{"compound": "Y₄ZrCo₅", "space_group": "P4/mmm, tetragonal", "method": "r²SCAN", "(ρλ)_max (worst transport axis) [×10⁻¹⁶ Ω m²]": 52.9}
{"compound": "BaAg₂SiSe₃S", "space_group": "Cm, monoclinic", "method": "r²SCAN+rVV10", "E(VB) − E(VB−1) [eV]": 1.29}
{"compound": "Ca₂ScPuO₆", "space_group": "P2₁/c, monoclinic", "method": "r²SCAN+U", "first-neighbor distance r(Sc–O) [Å]": 2.10, "first-neighbor distance r(Pu–O) [Å]": 2.13, "first-neighbor distance r(Ca–O) [Å]": 2.33}
{"compound": "Y8P3OSe4", "space_group": "R-3m", "method": "r²SCAN", "real dielectric function ε1(633 nm)": -0.80, "imaginary relative permittivity (2nk) at 633 nm": 4.0}
{"compound": "UH₂Te", "space_group": "Pmmn, orthorhombic", "method": "r²SCAN", "cell volume per atom [Å³ per atom]": 15.3}
{"compound": "AsSeS", "space_group": "P2₁, monoclinic", "method": "r²SCAN+rVV10", "E(VB) − E(VB−1) [eV]": 0.00}
{"compound": "PbGa₂O₄", "space_group": "Ama2, orthorhombic", "method": "r²SCAN shifted to the HSE06 gap", "refractive index at 589 nm for light polarized along a": 1.96, "refractive index for 589 nm light polarised parallel to the b-axis": 1.97, "refractive index at 589 nm for light polarized along c": 2.00}
{"compound": "HfTi₂CuN", "space_group": "P4/mmm, tetragonal", "method": "r²SCAN", "magnitude of the Ti spin magnetic moment with spin-orbit coupling [μ_B]": 0.18}
{"compound": "Na₂Cd₃O₄", "space_group": "C2/m, monoclinic", "method": "r²SCAN", "electron effective mass me* along the b direction [m₀]": 0.24, "electron mass 18° off the a-axis [m₀]": 0.25, "effective electron mass at 18° to the ab-plane normal [m₀]": 0.31}
{"compound": "NaCu₂HgF₈", "space_group": "I422, tetragonal", "method": "r²SCAN", "net spin moment [μB per atom]": 0.08}
{"compound": "CuSeF₆", "space_group": "P1̄, triclinic", "method": "r²SCAN+U", "computed smallest direct gap [eV]": 1.71}
{"compound": "SrCaAuGa", "space_group": "Amm2, orthorhombic", "method": "r²SCAN", "cell volume per atom [Å³ per atom]": 28.1}
{"compound": "LiAg₅F₆", "space_group": "C2/m, monoclinic", "method": "r²SCAN", "hull distance [meV per atom]": 28, "energy of cohesion [eV/atom]": 3.23, "D_calc [g/cc]": 6.88}
{"compound": "SbP₂O₇", "space_group": "P2₁, monoclinic", "method": "r²SCAN", "hole eff. mass (2° from [101̄]) [m₀]": 1.4, "b-axis hole mass mh,b [m₀]": 1.6, "hole eff. mass (23° from [101]) [m₀]": 21}
{"compound": "Y2ScAl6", "space_group": "P6/mmm", "method": "r²SCAN", "interband ε2 at 0.5 eV": 17, "interband ε2 at 0.75 eV": 23, "interband ε2 at 1 eV": 26, "interband ε2 at 1.25 eV": 25, "interband ε2 at 1.5 eV": 23, "interband ε2 at 2 eV": 20}
{"compound": "CsIn(SO₄)₂", "space_group": "P3̄, trigonal", "method": "r²SCAN", "mn* parallel to the (001) plane [m₀]": 0.71, "electron effective mass along the c axis [m₀]": 1.0}